Formula; Symmetry; Functional; Splitting of the top two valence bands [eV]
ordered ZnTe₀.₅Se₀.₅; R3m; r2SCAN+rVV10; 0.00